Simulation summary

DFT-LDA run on ordered W0.2Mo0.8S0.8Se1.2, 2D slab (remark: doubtful) finished: EA = 4.32 eV
r²SCAN run on RaB2PbO6 (#148), neutral copper in an interstitial position (Cu_i), 30-atom cell, chemical potentials of the pure elements finished: ΔEf = 1.54 eV
r²SCAN+D3(BJ)-ATM run on lutetium orthoaluminate (#74), indium on the aluminum site (In_Al), 1 in every 8 substituted finished: computed largest eigenvalue gap in the neighborhood of the Fermi level = 4.997 eV, computed occupied-unoccupied gap = 4.997 eV
evGW0@PBEsol run on matlockite-type bismuth(III) oxybromide, 2D slab, 1 monolayer finished: computed direct gap Eg,dir = 5.032 eV [observed: bulk BiOBr (P4/nmm): smallest direct gap 3.0 eV (293 K, optical absorption)]
r²SCAN run on Ga3P2As (P3m1), In substituting for Ga (site 2 of 6), 1 in 24 finished: substitution energy E_sub = 0.40 eV
r²SCAN+D3(BJ)-ATM run on Al2Ti8C3N3 (#156), oxygen on the nitrogen site (O_N) (site 2 of 3), doped with 16.7% oxygen finished: electronic density of states near the Fermi level (within about 0.4 eV) = 0.384 states/eV per atom
r²SCAN run on Ga3AgPt4Ca2 (#115), neutral gallium vacancy (V_Ga) (8-fold site), 30-atom supercell finished: electronic density of states near the Fermi level (within about 0.4 eV) = 0.317 states/eV per atom
GGA-PBEsol run on Ga4PtIr3 (#123) (remark: without LO-TO splitting) finished: ω_max(Γ) = 251 1/cm
HSE run on Nb3Sr2CsO10 (#123), molybdenum on the niobium site (Mo_Nb) (6-fold site), 1 in every 6 substituted (remark: doubtful) finished: total spin magnetic moment of the cell = 0.500 μB, largest on-site spin moment = 0.332 μB
r²SCAN run on CoAg3C6N6 (P-31m), neutral Ag vacancy, 32-atom cell finished: computed largest eigenvalue gap in the neighborhood of the Fermi level = 3.482 eV, computed occupied-unoccupied gap = 0.025 eV
vdW-DF-cx run on Nb4N3 (#69) finished: computed Eg = 0.00 eV [observed: Nb4N3 (tetragonal, I4/mmm): band gap 0 eV (a metal, no gap)]
BEEF-vdW run on Ag5Pd2 (#2), neutral silver vacancy (V_Ag) (next to 6 Ag and 6 Pd), 28-atom simulation cell, Ag-rich chemical potentials (remark: doubtful: it includes the strain energy of another functional's geometry) finished: ΔEf = 0.89 eV
PET-OMat-S (machine-learned potential) run on Sc2MgSi2 (#127) finished: volume per atom = 18.7 A^3/atom
GAM run on Bi2STeCl2 (#156) (remark: doubtful) finished: direction-averaged optical dielectric constant = 7.590, long-wavelength index of refraction (isotropic average) = 2.755
HSE run on Zn5NiPd (#123), iron on the nickel site (Fe_Ni), 1 in every 4 substituted (remark: doubtful) finished: total spin magnetic moment of the cell = 2.843 μB
r²SCAN run on Cu6Ni6Ag2Co (#42) finished: mean Ag–neighbor distance (12 nearest neighbors) = 2.648 Å